hybrid DFT (HSE06) gives Zr4TeS11 in Pm (carriers: holes) a hole mass in HSE06, in the lightest direction of 0.19 mₑ, a hole mass in HSE06, in the heaviest direction of 13.59 mₑ, an assured density-of-states mass of the holes in HSE06 of 1.48 mₑ, a complexity factor of the holes in HSE06 of 4.6, an assured complexity factor of the holes in HSE06 of 4.6 and a least vertical distance from the holes' band to the next, near its edge, in HSE06 of 0.79 eV. hybrid DFT (HSE06) gives K7Mg6CdH8F13 in P-4m2 (carriers: holes) a hole mass in HSE06, in the lightest direction of 0.23 mₑ, an assured density-of-states mass of the holes in HSE06 of 0.49 mₑ, a complexity factor of the holes in HSE06 of 1.7 and an assured complexity factor of the holes in HSE06 of 1.7.